DFT results

PW91 gives In4SbAlN6 (P3m1) (with the lattice vectors of In4GaAlN6) a density of electronic states g(E) within roughly 0.4 eV on either side of the Fermi level of 0.163 states/eV per atom.
LAK predicts that WReS2Te2 (Pmn21) has a density of electronic states g(E) within roughly 0.4 eV on either side of the Fermi level of 0.246 states/eV per atom.